{"formula": "tetragonal CoFe₃", "sg": "#123", "xc": "r2SCAN with spin–orbit coupling", "orbital moment of Co for c-axis magnetisation [Bohr magnetons]": 0.065, "m_L(Co) with spins along the a direction [Bohr magnetons]": 0.063}
{"formula": "triclinic C₉H₆Cl₄N₄O₂", "sg": "#2", "xc": "r2SCAN+rVV10", "ΔE(VB1–VB2) [eV]": 0.02}
{"formula": "KPu4Cl12", "sg": "Im-3", "xc": "r2SCAN+U", "m(Pu) [Bohr magnetons]": 4.93}
{"formula": "rhombohedral PtCoF₆", "sg": "#148", "xc": "r2SCAN+U", "m(Co) [Bohr magnetons]": 2.64}